Calculated properties

At the PBEsol level, orthorhombic BrCl5Fr2Mn2 (Amm2) (+1.6% [100] uniaxial strain) (remark: not the ground state) shows a maximum atom-resolved spin moment of 4.429 μ_B, an energy difference ΔE with respect to the unstrained lattice of 1.012 meV per atom and an applied uniaxial stress (σ > 0 for tension) of 0.694 GPa.

At the HSE06 level, trigonal AlAsGa2N2 (P3m1) (P = 2 GPa) shows a volume of 14 Å³ per atom.

At the HSE06 level, Cd3ZnSe4 (I-42m) shows a calculated bandgap energy of 1.6 eV.

At the mTASK level, rhombohedral Pb3SSnTe3 (R3m) shows a hole effective mass m_h* harmonically averaged over directions of 0.148 m_e.

At the HSE06 level, In3GaN2As2 (Cm) (-0.5% biaxial strain in the (010) plane) shows a volume of 20 Å³ per atom.

At the rVV10 level, monoclinic AgAuCl4 (silver tetrachloroaurate) (C2/c) ((001) plane strained biaxially by +1%) shows a calculated bandgap energy of 0.4 eV.

At the HSE06+D3 level, rhombohedral ClFILa (R3m) ((0001) plane strained biaxially by +0.75%) shows a calculated bandgap energy of 4.3 eV.

At the GAM level, rhombohedral BaO9Sr2Y4 (R3) shows a calculated bandgap energy of 3.7 eV.

At the PBEsol level, trigonal CGe8Si3 (P3m1) shows a C33 of 200.2 GPa, a C44 of 42.50 GPa, a ν (Hill average) of 0.255, a Vickers hardness H_V from an empirical formula of 7.172 GPa, a speed of sound (longitudinal, polycrystalline) of 5.560 km/s and an aggregate shear-wave velocity V_S of 3.190 km/s.

At the PET-OMat-S+D3(BJ) (machine-learned potential) level, InAu2AsSe4 (P1) shows a lowest Γ-point phonon frequency excluding acoustic modes (imaginary reported as negative) of 29.28 cm-1.

At the PET-MAD-S 1.6 (machine-learned potential) level, GaInAsSb (P3m1) (+1.5% biaxial strain in the (11-20) plane, other dimensions held) (remark: without LO-TO splitting) shows a highest-frequency Γ mode without LO–TO splitting of 252 cm-1.

At the revTPSS level, trigonal S5Sn3Te (P3m1) (in the unit cell of Zr3S5Te) shows an average DOS within approximately ±0.2 eV of the Fermi level of 0.164 states/eV per atom.

At the PBEsol level, tetragonal AlAuBaGe2 (I4mm) shows a volume of 22 Å³ per atom.

At the PBEsol level, PbSn2S3 (P-3m1) shows a mass density of 6.146 g/cm³, a mean distance to the closest neighbouring atom of 2.886 angstrom, a unit-cell edge length a of 4.098 angstrom, a cell length c of 10.05 angstrom and a ⟨d_NN⟩ (S site, 6-fold coordination) of 2.899 angstrom.

At the HSE06 level, tetragonal Cs4Na4Po3Te (I4mm) shows a mass density of 4.461 g/cm³, a mean distance to the closest neighbouring atom of 3.470 angstrom, a unit-cell edge length a of 7.660 angstrom, a cell length c of 17.48 angstrom, an average nearest-neighbor distance around Po (CN = 4) of 3.248 angstrom and an average nearest-neighbor distance around Te (CN = 4) of 3.184 angstrom.

According to r2SCAN, orthorhombic B4V3 (Immm) (+2% [100] uniaxial strain) has an average DOS within approximately ±0.2 eV of the Fermi level of 0.384 states/eV per atom, an energy difference ΔE with respect to the unstrained lattice of 6.320 meV per atom and an applied uniaxial stress (σ > 0 for tension) of 11.91 GPa.